Computed values

DFT-LDA gives SrCaPdNiAs4 (P1) (remark: doubtful: it includes the strain energy of another functional's geometry) an excess enthalpy over a mechanical mixture of Amm2 Sr2PdNiAs4 and Amm2 Ca2PdNiAs4 of 3.250 meV/atom.